crystal & symmetry & theory & MFA critical temperature neglecting the 4f magnetic moments [K] & Curie-Weiss temperature ΘCW (4f moments not included) [K] & energy span of the magnon dispersion [meV] & spin-wave velocity vsw (maximum) [km s⁻¹] \\
\hline
Nd3MnAlS7 & No. 173 & DFT (r2SCAN) & 344 & -354 & 36 & 17 \\